orthorhombic O8 Si3 Zr1 [#65] / PBEsol (remark: without LO-TO splitting) / highest phonon wavenumber at q = 0 (without LO–TO splitting) 902 cm^-1
rhombohedral F6 Tl1 U1 [#148] / SevenNet-0 (machine-learned potential) (remark: without LO-TO splitting) / highest phonon wavenumber at q = 0 (without LO–TO splitting) 551 cm^-1
orthorhombic Co5 Cu1 Ni2 [#65] / PET-OMat-S (machine-learned potential) (remark: without LO-TO splitting) / highest phonon wavenumber at q = 0 (without LO–TO splitting) 283 cm^-1
tetragonal Br2 Cs1 Cu1 I1 [#139] / PET-OMAD-S (machine-learned potential) (remark: without LO-TO splitting) / highest phonon wavenumber at q = 0 (without LO–TO splitting) 264 cm^-1
tetragonal Au1 Fe2 Zr3 [#123] / PBEsol (remark: without LO-TO splitting) / highest phonon wavenumber at q = 0 (without LO–TO splitting) 232 cm^-1
hexagonal Lu1 V2 [#191] / MACE-MPA-0 (machine-learned potential) (remark: doubtful: it relaxed to a cell whose proportions differ from the given one's by over 8%; without LO-TO splitting) / highest phonon wavenumber at q = 0 (without LO–TO splitting) 118 cm^-1
tetragonal Mo1 Nb1 W6 [#123] / SevenNet-l3i5 (machine-learned potential) (remark: without LO-TO splitting) / highest phonon wavenumber at q = 0 (without LO–TO splitting) 197 cm^-1
rhombohedral C3 Hf2 Mo2 [#166] / PET-OMat-S (machine-learned potential) (remark: without LO-TO splitting) / highest phonon wavenumber at q = 0 (without LO–TO splitting) 611 cm^-1
Al2Ti2O7 [Fd-3m] / rigid-ion Morse (force field) (remark: without LO-TO splitting) / highest phonon wavenumber at q = 0 (without LO–TO splitting) 1008 cm^-1
tetragonal Ge1 Pt2 Sn1 Sr1 [#129] / PET-OMAD-S (machine-learned potential) (remark: without LO-TO splitting) / highest phonon wavenumber at q = 0 (without LO–TO splitting) 222 cm^-1
cubic Ge1 Li1 Rh1 Zr1 [#216] / PET-OMAD-S (machine-learned potential) (remark: without LO-TO splitting) / highest phonon wavenumber at q = 0 (without LO–TO splitting) 398 cm^-1
tetragonal Cd5 O1 S4 [#119] / PBEsol (remark: without LO-TO splitting) / highest phonon wavenumber at q = 0 (without LO–TO splitting) 364 cm^-1